Calculated properties

crystal & space group & case & functional & formation energy [eV per atom] & lab value \\
\hline
CeCoAl & Cmcm, no. 63 & - & PBE & -0.4 & - \\
KSr2YSe4 & Cmmm, no. 65 & - & r2SCAN+rVV10 & -2.2 & - \\
MgVB4 & Pmmm, no. 47 & spin-paired calculation & r2SCAN & -0.5 & - \\
Re2MnB2 & P4/mbm, no. 127 & spin-paired calculation & r2SCAN & -0.1 & - \\
MnF3 & R-3m, no. 166 & - & r2SCAN+U & -2.6 & MnF3 (C2/c): formation enthalpy -261 kcal/mol (298.15 K) \\
CeNiAl4 & Cmcm, no. 63 & - & r2SCAN & -0.6 & - \\
LiGdCuI5 & P-1, no. 2 & - & r2SCAN & -1.2 & - \\
KMnSb2 & I4/mmm, no. 139 & - & r2SCAN+rVV10 & -0.4 & - \\
CsAlMo2O8 & P-3 & - & r2SCAN & -2.5 & - \\
Ho6IrAu2 & P-62m, no. 189 & - & r2SCAN & -0.7 & - \\
Li2CO3 & P63/mcm & - & HSE06 & -1.9 & Li2CO3 (C2/c): formation enthalpy -290.1 kcal/mol, or -2.097 eV/atom \\
BeV2O6 & P-1 & - & r2SCAN+U & -2.5 & - \\
KMgSn & P4/nmm, no. 129 & - & r2SCAN & -0.3 & - \\
LiBaP7 & R3m, no. 160 & - & r2SCAN & -0.4 & - \\
CsGa4As3Se2 & P-4m2, no. 115 & - & r2SCAN & -0.7 & - \\
Na2Mn3F8 & R-3m, no. 166 & - & PBE & -2.4 & - \\